Simulation summary

HSE06 on r2SCAN geometries gives Ge substituting for Si at the interstitial-type Frank partial in Si (space group Fd-3m, No. 227) (Burgers vector 1/3⟨111⟩, line along ⟨110⟩, fault plane (111), core structure: 5/7 ring, with every atom fourfold, one defect per 15.4 Å of line) (remark: the same calculation in r2SCAN missed its lab check) a binding energy to the dislocation in charge state 0 (positive = attractive) of 0.14 eV.

r2SCAN on r2SCAN+rVV10 geometries gives one H2O molecule in hydrogenated amorphous silicon, with 10% H (modelled as H12Si108) (at one cell's lowest site, centred 2.66 Å from the nearest atom of the undisturbed glass, closest contact H to H 1.77 Å) (remark: not checked against measurements; a learned potential made the glass; bonds of the glass change; for the intact gas, which may also react with the glass) an energy of solution from the gas phase (negative if energetically favourable) of -0.42 eV.

PBE0-D3(BJ)//ωB97X-D3(BJ) predicts that the gas-phase abstraction Ru(CH2CHCHCH2)(PhEt) + OH → Ru(cyclo[C(CHCH3)CHCHCHCHCH])(CH2CHCHCH2) + H2O (PhEt: ethylbenzene) (remark: the same calculation in ωB97M-V missed its lab check on activation energies) has a 298 K activation enthalpy for the doublet channel measured from the separated-reactant asymptote of -66.8 kJ mol⁻¹.

r2SCAN+rVV10 predicts that a 4-layer stack of BN in Ab Bc Ca Ab stacking (site letters run upward, anions uppercase, external field D/ε0 measured along the upward normal, nuclei fixed, step = V_above − V_below in vacuum once the external field's own potential is taken out) (remark: not checked against measurements) has a ΔV at D/ε_0 = 2 V/nm of 2007.3 mV.

DD-PBE0 on HSE06 geometries gives a fluorine interstitial defect adjacent to a substitutional nitrogen impurity at the oxygen site (F_{i}–N_{O}) in low quartz (SiO2) (charge +1, spin 1/2, about C1 symmetry, nucleus: O with 2 Si at 1.59 to 1.63 Å, 2.64 Å from the atom with the most spin) a ¹⁷O A_iso of -4.12 MHz, an anisotropic part b of the ¹⁷O hyperfine interaction (A∥ = a_iso + 2b) of -2.12 MHz, a ¹⁷O C_Q of -5.41 MHz and a Voronoi spin population of the atom of 0.009 electrons.

B2GP-PLYP-D3(BJ)//ωB97X-D3(BJ) gives the gas-phase dissociative electron attachment e⁻ + Zn(NEtMe) → Zn + NEtMe⁻ (remark: not checked against measurements) a thermochemical threshold at 0 K of -0.13 eV.

HSE06//r2SCAN+rVV10 predicts that the reaction O(surface) + F2(g) → 2 F(surface) + 1/2 O2(g) on (-111) surface of monoclinic ZrO2, bare at first, after ligand exchange of 6.8 O per nm² at a ratio of 2 F per O (cell area 1.33 nm²) (remark: not checked against measurements) has an average reaction energy from zero to this coverage of -4.83 eV.

ωB97X-D3(BJ) gives gaseous HfF2(OH) (name: difluoro(hydroxo)hafnium) a Hf(center)–F(ligand) distance of 1.920 angstrom, a Hf–O distance of 1.914 angstrom, a θ_F-Hf-F of 119 degrees and an angle subtended at Hf by F and O of 120 degrees.

r2SCAN+rVV10 gives N-for-O substitution at the (100)-plane 180° ferroelectric domain wall in o-phase (Pca2_1) HfO2 (defect of charge -1 at the 3-coordinated O site (0.25, 0.75, 0.25) in paraelectric parent coordinates, one per 51 Å² of wall, tetragonal pattern unreversed, polar layers unshifted) (remark: not checked against measurements; uncorrected for its images' field, which can attract the wall) an energy difference between the two domains (absolute value) of 0.003 eV.

r2SCAN+rVV10 gives Ga-doped tetragonal (P42/nmc) Hf0.5Zr0.5O2 with Ga on 6.25% of cation sites and compensating vacancies on 1.56% of O sites (lattice-matched to the polar phase's (001) plane under -2% biaxial strain, own minimum-energy orientation, cation disorder from a single Hf15Zr15Ga2O63 SQS) (remark: this method missed its lab check; the tetragonal cell is distorted, and is tetragonal only on average) a relative energy with respect to the ferroelectric Pca2_1 film of 4.8 meV per formula unit.

r2SCAN + T-matrix and Boltzmann transport predicts that Li on Ga's site in beta-Ga2O3 (space group C2/m) (tetrahedral Ga site, charge -2, no free-carrier scattering, 1e20 defects/cm³) (remark: this method missed its lab check on dopants that give free carriers; the defect's scattering is probably a little low; the change in the bonds probably reaches beyond the atoms calculated; the longest shear waves are probably too slow) has an average defect scattering rate of 1 THz phonons from the force-constant difference alone of 0.33 ns⁻¹.

HSE06 gives V_O near the a-SiO2/a-InGaZnO4 interface, model 2 (0.5 Å into the amorphous SiO2 from interface 2, total charge +1, reaction: H in the O vacancy → the vacancy + H on a nearby anion) (remark: one path at one site in one model; not checked against measurements) a barrier for the forward reaction of 2.69 eV.

RPBE//rev-vdW-DF2 predicts that cyclo[C(CH3)CH2CH2CH2CH] adsorbed on Si-terminated PtSi(011) (axes b < a < c) (remark: the same calculation in rev-vdW-DF2 missed its lab check) has an adsorbate binding energy (negative = attractive) of -0.64 eV and a formation energy (reference species: CH4(g), H2(g)) of 5.34 eV.

harmonic transition-state theory on r2SCAN+rVV10//rev-vdW-DF2 predicts that *SiFCH3 → *SiCH3 + *F on C54-TiSi2(111) (Si-terminated) (remark: the same calculation in rev-vdW-DF2 missed its lab check on barriers) has a log10 of the forward rate constant in s⁻¹ at 200 °C of 3.5, a log10 of the forward rate constant in s⁻¹ at 300 °C of 5.1, a log10 of the forward rate constant in s⁻¹ at 400 °C of 6.3 and a log10 of the reverse reaction rate per site in s⁻¹ at unit coverages and 300 °C of 8.3.

HSE06 gives vacant O site near the junction of SiO2 with the (110) surface of Si (interface 2, depth 2.6 Å into a-SiO2, 2 silicon neighbors) (remark: one site in one model; this method missed its lab check) an isotropic HFCC (29Si) of the atom with the largest spin population, charge state +1 of -1103.1 MHz.

r2SCAN+rVV10 gives rutile-type TiO2 with 1 Y on the Ti sublattice and 1 Cl on the O sublattice per 8-formula-unit cell (space group Cm, lowest-energy configuration sampled, fully relaxed at zero pressure, a ≤ b in the parent rutile frame) (remark: not checked against measurements; its symmetry isn't settled) a lattice parameter along the a axis of 4.791 angstrom, a b of 4.791 angstrom, a cell parameter along the c axis of 3.045 angstrom, a cell volume divided by the number of formula units of 34.79 Å3 and a max. cell-angle deviation from 90° of 5.6 degrees.